DFT results

At the r²SCAN molecular dynamics level, the recoil ejection of O from the surface of bare α-quartz SiO2(0001), closed by siloxane bridges (kick along the outward normal to the O atom, which has 2 O-Si bonds to the surface and is outermost, 1.44 nm² cell at 0 K, one trajectory after a recoil of 10.5 eV) shows a peak retarding force on the recoiling oxygen atom of 7.82 eV/Å, an outward normal displacement of O at peak force of 0.89 Å, an angle between the flight direction and the surface normal as the O comes clear of 41 deg, a lateral kinetic energy of the O atom as it clears the surface of 0.18 eV, an instantaneous kinetic energy of the substrate atoms as the O breaks clear of 1.10 eV and a max. displacement in the slab as the O gets clear of 0.71 Å.